DFT results

FeRhPdCu [No. 216]
functional: r2SCAN meta-GGA
log moment slope with log volume: 0.25
hydrostatic bulk modulus: 197 GPa

Fe4Ge [No. 2]
functional: r2SCAN meta-GGA
log moment slope with log volume: 0.59
hydrostatic bulk modulus: 165 GPa

Zr3Co2Zn [No. 123]
functional: r2SCAN meta-GGA
log moment slope with log volume: 1.21
hydrostatic bulk modulus: 126 GPa

Hf2Cr3Mn [C2/m]
functional: r2SCAN meta-GGA
log moment slope with log volume: 1.86
hydrostatic bulk modulus: 100 GPa